Computed values

1. orthorhombic rhodium silicide in Pnma, #62, Al_Si center: r²SCAN + defect scattering theory (remark: not checked against measurements; only the initial slope, as a whole at.% may add far less) direction-averaged residual resistivity per atomic percent in the dilute limit 23.7 μΩ cm per at.%, Δρ_0,a/c in the dilute limit 51.8 μΩ cm per at.%, Δρ_0,b/c in the dilute limit 4.64 μΩ cm per at.%, residual resistivity increase per at.% of defects along [001], dilute limit 14.8 μΩ cm per at.%
2. TiN in Fm-3m, free-standing 1.2 nm thick (110) film, 8 atomic layers: RPBE on rescaled r²SCAN geometries (remark: not checked against measurements) formation energy per atom relative to the parent bulk crystal at 0 K 0.240 eV atom⁻¹, surface excess energy based on nominal area at 0 K 2.38 J m-2